First-principles data

ordered Hf0.6Zr0.4N (space group C2/m) was studied in PBE, where its electronic DOS in a window of about ±0.4 eV centered on the Fermi energy equals 0.310 states/eV per atom.
Within LDA (VWN), rhodium silicide (RhSi) (space group P2_1/c) is found to have an electronic DOS in a window of about ±0.4 eV centered on the Fermi energy of 0.156 states/eV per atom.
Within PBE, Ta-site Ti (Ti(Ta)) in TaNb3CN3 (space group P4mm) (on 1 of 4 sublattice sites) is found to have an electronic DOS in a window of about ±0.4 eV centered on the Fermi energy of 0.403 states/eV per atom.
Within SCAN, PtNiSi2 (space group Pmc2_1) is found to have an electronic DOS in a window of about ±0.4 eV centered on the Fermi energy of 0.276 states/eV per atom.
dyscrasite (Ag3Sb) (space group Pmm2) was studied in r2SCAN, where its electronic DOS in a window of about ±0.4 eV centered on the Fermi energy equals 0.255 states/eV per atom.
A neutral B monovacancy (V(B)) (site 1 of 2) in ReRuB4 (space group P-6m2) (calculated in a cell of 24 atoms) was studied in r²SCAN+rVV10, where its electronic DOS in a window of about ±0.4 eV centered on the Fermi energy equals 0.267 states/eV per atom.
Ta2PdS6 (space group C2/m) was studied in r²SCAN+rVV10, where its electronic DOS in a window of about ±0.4 eV centered on the Fermi energy equals 0.100 states/eV per atom.
Within PBE, La2Pd4Zn3Ge3 (space group P6/mmm) is found to have an electronic DOS in a window of about ±0.4 eV centered on the Fermi energy of 0.430 states/eV per atom.